Within DFT-PBE, the zirconium cobalt hydride ZrCoH3 (Cmcm, no. 63) (+1.12% shear strain between [001] and [010]) is found to have a magnetic moment per atom of 0.15 μB per atom.
Within DFT-PBE, the Fe-Pt-Pd compound Fe2PtPd (Pmmm, no. 47) is found to have a magnetic moment per atom of 1.62 μB per atom.
CoAuPb4 (I422) was studied in DFT-PBEsol, where its magnetic moment per atom equals 0.23 μB per atom.
Within vdW-DF-cx, Cu3GeO4 (Cm, no. 8) is found to have a magnetic moment per atom of 0.00 μB per atom.
Within AM05, the Fe-Pt-Ni compound Fe2Pt3Ni3 (P4mm, no. 99) (-1% uniaxial strain along [001]) is found to have a magnetic moment per atom of 1.14 μB per atom.
Within DFT-PBE, CdMn2SiO6 (P-3m1, no. 164) (remark: not the ground state) is found to have a magnetic moment per atom of 0.80 μB per atom.
A 2D form of Cr2I2ClBr3 was studied in DFT-r2SCAN, where its magnetic moment per atom equals 0.75 μB per atom.
Within r2SCAN+rVV10, orthorhombic FeSe (Cmme, no. 67) (+0.75% biaxial strain in the (001) plane) is found to have a magnetic moment per atom of 0.00 μB per atom.
the magnesium nickel oxide MgNi3O4 (R-3m, no. 166) (-1.2% biaxial strain in the (11-20) plane) was studied in DFT-PBEsol, where its magnetic moment per atom equals 0.00 μB per atom.
Within DFT-PBEsol, the tungsten chromium oxide W2CrO9 (P4/mmm, no. 123) is found to have a magnetic moment per atom of 0.03 μB per atom.
WTiS3Te (P3m1, no. 156) was studied in DFT-PBEsol, where its magnetic moment per atom equals 0.00 μB per atom.
Within DFT-PBE, TiRu3CN3 (P3m1, no. 156) (on the lattice of TiMo3CN3) is found to have a magnetic moment per atom of 0.07 μB per atom.
K2AgFeF6 (Fm-3m) was studied in SCAN, where its magnetic moment per atom equals 0.50 μB per atom.
Within PBE+U, the lithium vanadium gallium oxide Li4V3GaO8 (C2/m, no. 12) is found to have a magnetic moment per atom of 0.12 μB per atom.
the Mn-Fe-Pt-Ni compound MnFePtNi9 (P4mm, no. 99) was studied in DFT-PBEsol, where its magnetic moment per atom equals 1.02 μB per atom.
Within PBE+U, the barium manganese copper oxide Ba2MnCu2O5 (Cmmm, no. 65) is found to have a magnetic moment per atom of 0.50 μB per atom.
Within DFT-PBE, the molybdenum nickel silicide MoNiSi (F-43m, no. 216) (on the lattice of NbNiSi) is found to have a magnetic moment per atom of 0.55 μB per atom.
the iron oxide FeO (I-4m2, no. 119) was studied in PBEsol+U, where its magnetic moment per atom equals 0.00 μB per atom.
Within DFT-r2SCAN, the Fe-Co-Mn compound Fe5Co4Mn (P4/mmm, no. 123) is found to have a magnetic moment per atom of 2.44 μB per atom.
Hf2ZrVO8 (C2/m) was studied in r2SCAN+rVV10, where its magnetic moment per atom equals 0.08 μB per atom.
the iron nickel nitride Fe2Ni2N (P4/mmm, no. 123) (-1.2% biaxial strain in the (001) plane) was studied in DFT-PBE, where its magnetic moment per atom equals 1.26 μB per atom.
the vanadium tantalum chromium carbide V2TaCrC4 (C2/m, no. 12) (on the lattice of V2TaMoC4) was studied in revPBE, where its magnetic moment per atom equals 0.16 μB per atom.
Within DFT-PBE, the hafnium chromium phosphide HfCr2P12 (C2/c, no. 15) is found to have a magnetic moment per atom of 0.15 μB per atom.
Within optB86b-vdW, α-Sr2VO4 (I4/mmm, no. 139) (+1.5% biaxial strain in the (110) plane) is found to have a magnetic moment per atom of 0.12 μB per atom.
SrCrGeO5 (C2/c) was studied in DFT-r2SCAN, where its magnetic moment per atom equals 0.25 μB per atom.
Within SCAN, B2 CoTi (Pm-3m) is found to have a magnetic moment per atom of 0.45 μB per atom.
Within optB88-vdW, the manganese tin oxide Mn3SnO (P-4m2, no. 115) is found to have a magnetic moment per atom of 0.00 μB per atom.
cubic SrVO3 (Pm-3m, no. 221) was studied in RPBE, where its magnetic moment per atom equals 0.08 μB per atom.
Within PW91, the Fe-Pt compound FePt2 (I4/mmm, no. 139) is found to have a magnetic moment per atom of 1.20 μB per atom.
FeB2O4F (P1) was studied in DFT-r2SCAN, where its magnetic moment per atom equals 0.21 μB per atom.
Within DFT-PBE, CsCl-type CoSi (+3.6% biaxial strain in the (111) plane) is found to have a magnetic moment per atom of 0.31 μB per atom.
Within DFT-r2SCAN, Sr4HfCr3O12 (Cmmm) is found to have a magnetic moment per atom of 0.10 μB per atom.